Calculated properties

- BaBr$_2$Cl (space group C2/m): r²SCAN+rVV10 net magnetization 0.0 μ_B/atom